NiCo₇Si₈ [R3, no. 146], ε_biax = +1.5% in the (0001) plane
functional: GFN1-xTB (tight binding)
ΔE vs. the undeformed cell: 4.245 meV/atom
average in-plane normal stress (+ tensile, − compressive): 3.538 GPa

ZnMgSiO₄ [I2₁2₁2₁, no. 24], +1% axial strain in the [010] direction
functional: DFT (PBEsol)
ΔE vs. the undeformed cell: 0.107 meV/atom
uniaxial stress (tension positive): 0.444 GPa

MgZnO2 [P-6m2], -1.5% biaxial strain in the (10-10) plane, other dimensions held
functional: DFT-LDA
ΔE vs. the undeformed cell: 6.273 meV/atom
average in-plane normal stress (+ tensile, − compressive): -5.460 GPa

Co₆MoW [P6̄m2, no. 187], +3% axial strain in the [112̄0] direction
functional: SevenNet-0 (machine-learned potential)
ΔE vs. the undeformed cell: 5.827 meV/atom
uniaxial stress (tension positive): 4.821 GPa

SnTiSe₄, 2D sheet, -1.6% in-plane biaxial strain
functional: PET-MAD-S 1.6 (machine-learned potential)
ΔE vs. the undeformed cell: 4.910 meV/atom
avg. in-plane σ2D (tension > 0): -1.261 N/m

chalcopyrite GaCuSe₂, ε_biax = +1.5% in the (001) plane
functional: PET-OMAD-S+D3(BJ) (machine-learned potential)
ΔE vs. the undeformed cell: 2.159 meV/atom
average in-plane normal stress (+ tensile, − compressive): 1.113 GPa

full-Heusler AlFe₂Nb [Fm3̄m, no. 225], +1.5% biaxial strain parallel to (001), zero out-of-plane strain
functional: DFT (PBE)
ΔE vs. the undeformed cell: 8.267 meV/atom
average in-plane normal stress (+ tensile, − compressive): 7.126 GPa

Bi₃Sb₃SeS₂Te₆, 2D sheet, +0.8% in-plane biaxial strain
functional: PBE+D3(BJ)
ΔE vs. the undeformed cell: 0.985 meV/atom
avg. in-plane σ2D (tension > 0): 0.631 N/m

ZrSe₂, 2D sheet, +2.4% uniaxial strain along the shortest lattice vector, other dimensions fixed
functional: DFT (PBE)
ΔE vs. the undeformed cell: 4.563 meV/atom
in-plane uniaxial stress (+ tensile, − compressive): 1.444 N/m

PbFe₂BaO₆ [P4/mmm, no. 123], -2.4% biaxial strain parallel to (001), zero out-of-plane strain
functional: MACE-MPA-0 (machine-learned potential)
ΔE vs. the undeformed cell: 16.23 meV/atom
average in-plane normal stress (+ tensile, − compressive): -9.074 GPa

GaIn₅As₆ [Cm, no. 8], +3.6% biaxial strain parallel to (001), zero out-of-plane strain
functional: DFT (PBE)
ΔE vs. the undeformed cell: 25.47 meV/atom
average in-plane normal stress (+ tensile, − compressive): 3.666 GPa

TaNbV2O10 [Pm], +2.4% biaxial strain in the (100) plane, other dimensions held
functional: r2SCAN meta-GGA
ΔE vs. the undeformed cell: 18.82 meV/atom
average in-plane normal stress (+ tensile, − compressive): 8.999 GPa

Ge₇Si₃ [R3m, no. 160], +3% axial strain in the [0001] direction
functional: PET-OMat-S (machine-learned potential)
ΔE vs. the undeformed cell: 8.421 meV/atom
uniaxial stress (tension positive): 3.898 GPa

PbSnSTe [Pmmn], +1.2% uniaxial strain along [001]
functional: PET-OMat-S (machine-learned potential)
ΔE vs. the undeformed cell: 0.523 meV/atom
uniaxial stress (tension positive): 0.454 GPa

TaPb₂ScO₆ [Amm2, no. 38], ε_biax = -2% in the (001) plane
functional: r2SCAN meta-GGA
ΔE vs. the undeformed cell: 9.923 meV/atom
average in-plane normal stress (+ tensile, − compressive): -5.894 GPa

GaIn₃P₃As [R3m, no. 160], ε_biax = +2% in the (0001) plane
functional: DFT (PBEsol)
ΔE vs. the undeformed cell: 7.894 meV/atom
average in-plane normal stress (+ tensile, − compressive): 2.531 GPa